Calculated properties

- PdPrZn (No. 189), molybdenum dissolved at low concentration: r2SCAN meta-GGA (remark: it replaces Pd) enthalpy of solution at saturation 1.35 eV, solute relaxation volume 0.9 Å³ per solute atom
- Cu3Au-type GeMn3, molybdenum dissolved at low concentration: r2SCAN meta-GGA (remark: it replaces Mn) enthalpy of solution at saturation 0.42 eV, solute relaxation volume 5.6 Å³ per solute atom
- Pd3S (No. 63), aluminum dissolved at low concentration: r2SCAN meta-GGA (remark: it replaces Pd) enthalpy of solution at saturation 1.30 eV, solute relaxation volume -0.3 Å³ per solute atom
- 2H-NbSe2, iridium dissolved at low concentration: r2SCAN+rVV10 (remark: it replaces Nb) enthalpy of solution at saturation 0.16 eV, solute relaxation volume -6.8 Å³ per solute atom